According to DFT-LDA, a neutral missing germanium atom in ordered WSi1.5Ge0.5 [Amm2] (36-atom supercell, referenced to the pure elements) (remark: doubtful: it includes the strain energy of another functional's geometry) has a defect formation energy of 2.2 eV.

At the PET-OMat-S (machine-learned potential) level, the (010) Ge2N2O surface [Cmc21] (thickness t = 11.6 Å) shows a surface formation energy of 1.5 J/m².

At the r²SCAN level, a substitutional germanium impurity at the aluminum site in AlTi3 [P63/mmc] (1-in-6 replacement) shows a ΔE_sub of -0.6 eV.

At the DFT-LDA level, a neutral N interstitial in SrAuSi3 [I4mm] (under +0.75% of biaxial strain in the (001) plane (on the ordered crystal's own axes), 25-atom cell) shows a DOS near EF (about ±0.4 eV) of 0.278 states/eV per atom.